boron nitride (Fmm2, orthorhombic), +1.2% strain applied along the [100] axis | r2SCAN+rVV10 | me* 0.46 m_e